DFT results

r2SCAN meta-GGA gives a Si dangling bond (backed by two Si and one O) with added OH near the interface of HfO2 on Si(001) (0.5 Å into the Si from interface 1, the upper (001) face of Si against HfO2) (remark: one site in one model; shallow levels aren't counted; a lower structure may be missing) a Fermi-level-independent charge state within the band gap of Si of 0.00 e.
HISS predicts that a Si dangling bond (backed by three O) with added H near the interface of SiO2 on Si(110) (4.3 Å into the amorphous SiO2 from interface 2) (remark: one site in one model; shallow levels aren't counted; a lower structure may be missing) has a Fermi-level-independent charge state within the band gap of Si of 0.00 e.
r2SCAN meta-GGA gives interstitial H near the interfaces of HfO₂ on an interfacial SiO₂ layer on Si(110) (2.3 Å into the amorphous HfO2 from interface 3, the second interface of SiO2 with HfO2, bonded to 1 O at charge +1, bonded to 3 Hf at charge -1) (remark: one site in one model; shallow levels aren't counted; its depth differs with its charge) a Fermi-level-independent charge state within the band gap of Si of 1 e.
HISS predicts that the nitrogen dangling bond (two silicon neighbors) with added fluorine close to the interface between Si₄O₅N₂ and (001) silicon (at a depth of 4.5 Å in amorphous Si₄O₅N₂ from interface 2) (remark: one site in one model; shallow levels aren't counted; a lower structure may be missing) has a Fermi-level-independent charge state within the band gap of Si of 0.00 e.